According to r2SCAN, Ti3Mn4Al [P4/mmm] has a V/N of 14.3 Å³/atom.
At the r2SCAN+rVV10 level, Bi2S5 [P21, No. 4] shows a V/N of 25.8 Å³/atom.